First-principles data

We ran HSE06@PBE on ordered AlP$_{0.8}$As$_{0.2}$ (space group Imm2) (-2% uniaxial strain along [100]) and found that its calculated smallest direct gap is 1.992 eV.
When ordered WSe$_{0.25}$S$_{1.75}$ (space group R3m) is calculated with HSE06@PBE, the calculated smallest direct gap is 2.068 eV.
We ran PBEsol0 on a sheet of Sc4SeS5 and found that its calculated smallest direct gap is 2.772 eV.
When LaAgOTe (space group P3m1) is calculated with HSEsol, the calculated smallest direct gap is 0.256 eV.
We ran r2SCAN+rVV10 on Ge and found that its calculated smallest direct gap is 0.436 eV.
We ran DFT-PBE on SnPb$_3$Se$_2$Te$_2$ (space group C2/m) and found that its calculated smallest direct gap is 0.324 eV.
When lead hafnium zirconium oxide (Pb$_2$HfZrO$_6$) (space group P4/mmm) (at 16 GPa) is calculated with HSE06@PBE, the calculated smallest direct gap is 3.479 eV.
When indium gallium aluminum selenide (In$_2$GaAlSe$_6$) (space group Cm) is calculated with DFT (LDA), the calculated smallest direct gap is 0.811 eV.
We ran r2SCAN0 on tin cadmium oxide (SnCdO$_2$) (space group Cm) (-1.5% biaxial strain in the (010) plane) and found that its calculated smallest direct gap is 2.937 eV.
We ran r2SCAN+D3(BJ) on hafnium tungsten oxide (HfWO$_5$) (space group I4mm) and found that its calculated smallest direct gap is 2.005 eV.
When HfSSe (space group C2/m) is calculated with GW (G0W0@PBE), the calculated smallest direct gap is 1.400 eV.
We ran GW (G0W0@PBE) on ZrGe$_3$O$_8$ (space group C222) and found that its calculated smallest direct gap is 4.176 eV.